DFT results

SnC [P3m1]; DFT (LDA); D(E) averaged from about 0.2 eV below to about 0.2 eV above E<sub>F</sub>: 0.233 states/eV per atom
Fe2Co3Ni3 [Pmmm], +1.5% biaxial strain in the (001) plane; DFT (PBE); D(E) averaged from about 0.2 eV below to about 0.2 eV above E<sub>F</sub>: 0.824 states/eV per atom; spin polarization around the Fermi energy: -57.19 %; max. atomic spin moment m<sub>s</sub>: 2.684 μ_B
MoC [P6<sub>3</sub>/mmc]; DFT (PBEsol); D(E) averaged from about 0.2 eV below to about 0.2 eV above E<sub>F</sub>: 0.374 states/eV per atom; mean Fermi speed: 3.834 10⁵ m/s
HfWN2 [P-6m2], +1.5% biaxial strain in the (0001) plane; DFT (PBE); D(E) averaged from about 0.2 eV below to about 0.2 eV above E<sub>F</sub>: 0.323 states/eV per atom; mean Fermi speed: 2.783 10⁵ m/s
EuGe2-type BaSi<sub>2</sub>; WC; D(E) averaged from about 0.2 eV below to about 0.2 eV above E<sub>F</sub>: 0.347 states/eV per atom; mean Fermi speed: 5.783 10⁵ m/s
CoAg<sub>2</sub>Cu [P2/m], (010) biaxial strain, ε = +0.8%; optB88-vdW; D(E) averaged from about 0.2 eV below to about 0.2 eV above E<sub>F</sub>: 0.887 states/eV per atom; mean Fermi speed: 3.001 10⁵ m/s; spin polarization around the Fermi energy: -65.69 %; max. atomic spin moment m<sub>s</sub>: 1.507 μ_B
Rh [P6<sub>3</sub>/mmc]; DFT (PBE); D(E) averaged from about 0.2 eV below to about 0.2 eV above E<sub>F</sub>: 1.558 states/eV per atom
WRuIrPt [Pmm2]; DFT (r2SCAN); D(E) averaged from about 0.2 eV below to about 0.2 eV above E<sub>F</sub>: 0.801 states/eV per atom; mean Fermi speed: 3.501 10⁵ m/s